| Formula | Space group | Method | Remark | Mixing enthalpy with respect to Pm3̄m Rb₃OBr and Pm3̄m Cs₃OBr [meV per atom] |
|---|---|---|---|---|
| Cs3Rb3O2Br2 | Fmmm | DFT-PBE | doubtful: the cell and its end members may not have kept one structure | 2.081 |